DFT results

With MACE-MPA-0 (machine-learned potential), we obtain for ordered Hf₀.₅Zr₀.₅GeO₄ (#119) a shear modulus (Hill average) of 76.73 GPa, a Young's modulus (Hill average) of 203.4 GPa, an elastic constant C11 of 329.7 GPa, an elastic constant C12 of 75.81 GPa, an elastic constant C13 of 137.7 GPa and an elastic constant C33 of 415.1 GPa.
With GGA-PBE, we obtain for SrZnSi₃ (#107) a density of 4.012 g/cm³, a mean distance to the nearest neighbour of 2.668 Å, a lattice constant a of 4.495 Å, a lattice constant c of 9.720 Å and a mean distance from the Zn site to its 5 nearest neighbours of 2.552 Å.
With r²SCAN, we obtain for ordered PtSi₀.₅Ge₀.₅ (#26) (remark: doubtful: it includes the strain energy of another functional's geometry) a formation energy of -0.6 eV/atom.
Calculations on Ge₂Ni₂O₅ (#164) with rev-vdW-DF2 yield a net magnetic moment of 0.3 μB/atom.
Calculations on rhombohedral barium metatitanate ((0001) in-plane biaxial strain of +2.4%, no out-of-plane cell relaxation) with GGA-PBE yield a lowest optical phonon at the zone centre (negative if imaginary) of 125.6 cm⁻¹.
With GGA-PBE, we obtain for berlinite aluminium orthophosphate (#154) (at a pressure of 10 GPa) a lattice constant a of 4.652 Å, a lattice constant c of 10.70 Å, a density of 3.030 g/cm³, a mean distance to the nearest neighbour of 1.577 Å, a shortest distance from O to its first shell of neighbours of 1.543 Å and a longest distance from O to its first shell of neighbours of 1.546 Å. Measurements on AlPO4 (berlinite, P3121) at ambient pressure find a = 4.92, c = 10.91 Å and a density of 2.56 g/cm³.
Calculations on a two-dimensional (2D) nanosheet of BiSb₃Se₃Te₃ (-1.2% in-plane biaxial strain) with GGA-PBE yield a hole mass (harmonic mean over directions) of 0.223 m_e.
With DFT-LDA, we obtain for PbZrO3 (Pm-3m) (at 5 GPa) a mean electron effective mass of 0.26 m_e.